r²SCAN+rVV10 gives a Br atom (bonded to Ga of the surface) of reacted HBr (split into Br (on Ga) and H (on N)) on pristine GaN (10-10) facet (adsorbed at a surface density of 1.01 × 10¹⁴ per cm²) (remark: other products may be lower) a bond length Br-Ga (to the surface) of 2.32 Å and a height above the adsorbate-free surface's top heavy atom of 2.3 Å.